First-principles data

Crystal	System	Method	Remark	Result
freestanding ZrO<sub>2</sub> membrane with (110) faces and 6 cation layers, derived from the tetragonal P42/nmc polymorph	reference cell for hkl: 3.6 × 3.6 × 5.2 Å, adsorbate loading per face: 1 NH<sub>3</sub> per 26 Å²	r2SCAN+rVV10	not checked against measurements; it may have no barrier to the lower form; sensitive to the arrangement of H; only metastable	mean cation Bader charge Q<sub>B</sub> in cation layer 1 from the higher-vacuum-level side 2.64 e; mean cation Bader charge Q<sub>B</sub> in cation layer 2 from the higher-vacuum-level side 2.68 e; mean cation Bader charge Q<sub>B</sub> in cation layer 3 from the higher-vacuum-level side 2.68 e; mean cation Bader charge Q<sub>B</sub> in cation layer 4 from the higher-vacuum-level side 2.68 e; mean cation Bader charge Q<sub>B</sub> in cation layer 5 from the higher-vacuum-level side 2.68 e; mean cation Bader charge Q<sub>B</sub> in cation layer 6 from the higher-vacuum-level side 2.64 e
freestanding Hf<sub>0.5</sub>Zr<sub>0.5</sub>O<sub>2</sub> membrane with (112) faces and 10 cation layers, derived from the tetragonal P42/nmc polymorph	indices defined for lattice constants 3.6, 3.6, 5.2 Å, hafnium and zirconium occupying alternate planes, nothing adsorbed	r2SCAN+rVV10	not checked against measurements; it may have no barrier to the lower form; only metastable	avg. cation Bader charge, cation layer no. 1 from surface, avg. of both faces 2.60 e; avg. cation Bader charge, cation layer no. 2 from surface, avg. of both faces 2.64 e; avg. cation Bader charge, cation layer no. 3 from surface, avg. of both faces 2.68 e; avg. cation Bader charge, cation layer no. 4 from surface, avg. of both faces 2.68 e; avg. cation Bader charge, cation layer no. 5 from surface, avg. of both faces 2.68 e
freestanding HfO<sub>2</sub> membrane with (101) faces and 3 cation layers, derived from the tetragonal P42/nmc polymorph	indexed with a = 3.6 Å, b = 3.6 Å, c = 5.2 Å, no adsorbates	r2SCAN+rVV10	not checked against measurements	avg. cation Bader charge, cation layer no. 1 from surface, avg. of both faces 2.67 e; avg. cation Bader charge, cation layer no. 2 from surface, avg. of both faces 2.68 e
freestanding (0001)-oriented α-Al<sub>2</sub>O<sub>3</sub> (corundum structure, R-3c) film 12 cation layers thick	indexed with a = 4.8 Å, b = 4.8 Å, c = 13.0 Å, no adsorbates	r2SCAN+rVV10	not checked against measurements	avg. cation Bader charge, cation layer no. 1 from surface, avg. of both faces 2.48 e; avg. cation Bader charge, cation layer no. 2 from surface, avg. of both faces 2.52 e; avg. cation Bader charge, cation layer no. 3 from surface, avg. of both faces 2.52 e; avg. cation Bader charge, cation layer no. 4 from surface, avg. of both faces 2.52 e; avg. cation Bader charge, cation layer no. 5 from surface, avg. of both faces 2.52 e; avg. cation Bader charge, cation layer no. 6 from surface, avg. of both faces 2.52 e
5-cation-layer brookite TiO<sub>2</sub>(001) slab in vacuum	indexed with a = 9.2 Å, b = 5.4 Å, c = 5.1 Å, no adsorbates	r2SCAN+rVV10	not checked against measurements	avg. cation Bader charge, cation layer no. 1 from surface, avg. of both faces 2.24 e; avg. cation Bader charge, cation layer no. 2 from surface, avg. of both faces 2.34 e; avg. cation Bader charge, cation layer no. 3 from surface, avg. of both faces 2.35 e
unsupported GaN(100) film (NaCl structure, Fm-3m, 8 cation layers)	uncovered surfaces	r2SCAN+rVV10	not checked against measurements	avg. cation Bader charge, cation layer no. 1 from surface, avg. of both faces 1.67 e; avg. cation Bader charge, cation layer no. 2 from surface, avg. of both faces 1.71 e; avg. cation Bader charge, cation layer no. 3 from surface, avg. of both faces 1.74 e; avg. cation Bader charge, cation layer no. 4 from surface, avg. of both faces 1.73 e
a free-standing (110) film of 10 cation layers cut from rock salt (Fm-3m) MgO	2×2 cell, with 1 H2O taken up on each face per 50 Å² cell	r2SCAN+rVV10	not checked against measurements	avg. cation Bader charge, cation layer no. 1 from surface, avg. of both faces 1.66 e; avg. cation Bader charge, cation layer no. 2 from surface, avg. of both faces 1.66 e; avg. cation Bader charge, cation layer no. 3 from surface, avg. of both faces 1.67 e; avg. cation Bader charge, cation layer no. 4 from surface, avg. of both faces 1.67 e; avg. cation Bader charge, cation layer no. 5 from surface, avg. of both faces 1.67 e